amorphous SiOₓ with x = 1.75 (modelled as Si40O70), reaction Si-O + HBr → Si-Br + H-O of one molecule with one Si-O bond, at one 1.65 Å bond picked for a low transition state, with the attacked Si bonded to 3 O and 1 Si, and the leaving O to 2 Si at an angle of 135° to the bond / r²SCAN+rVV10 (remark: the glass is a bond-switching model) / ΔE$_{ZPE}$ (free gas + empty glass → pre-reactive complex) 0.05 eV / ZPE correction to the reaction energy (from the gas-phase molecule and pristine glass) 0.15 eV
GeS$_{2}$ glass, reaction Ge-S + NH3 → Ge-NH2 + H-S of one molecule with one Ge-S bond, representative scissile bond of 2.23 Å, attacked Ge center 4-fold coordinated by S, departing S 2-fold by Ge with a bond angle of 109° / r²SCAN+rVV10 (remark: a learned potential made the glass) / ΔE$_{ZPE}$ (free gas + empty glass → pre-reactive complex) 0.12 eV
densified non-crystalline SiO$_{2}$, reaction Si-O + NH3 → Si-NH2 + H-O of one molecule with one Si-O bond, attack on Si bonded to 4 O, cleaving one 1.63 Å bond to O that bridges 2 Si at 138°, site chosen for low product energy / r²SCAN+rVV10 (remark: the glass is a bond-switching model; other bonds change too) / ΔE$_{ZPE}$ (free gas + empty glass → pre-reactive complex) 0.19 eV / ZPE correction to the reaction energy (from the gas-phase molecule and pristine glass) 0.16 eV
Si$_{2}$N$_{2}$O glass, reaction Si-O + CH3OH → Si-OCH3 + H-O of one molecule with one Si-O bond, one bond chosen as representative, 1.64 Å long, coordination 1 O + 3 N at the attacked Si and 2 Si at the leaving O, angle at that O 128° / r²SCAN+rVV10 (remark: a learned potential made the glass; other bonds change too) / ΔE$_{ZPE}$ (free gas + empty glass → pre-reactive complex) 0.17 eV
a-Si:H (10% H, H$_{12}$Si$_{108}$ cell), reaction Si-H + HBr → Si-Br + H2 of one molecule with one Si-H bond, at a single 1.49 Å bond chosen to give a low transition state, with the attacked Si bonded to H at 1.49, Si at 2.32, Si at 2.32 and Si at 2.35 Å and the departing H bonded to 1 Si / r²SCAN+rVV10 (remark: a learned potential made the glass; some cells of the glass have a lower form) / ΔE$_{ZPE}$ (free gas + empty glass → pre-reactive complex) 0.03 eV / ΔZPE of reaction (free gas + empty glass → reacted glass + gas-phase by-product) -0.08 eV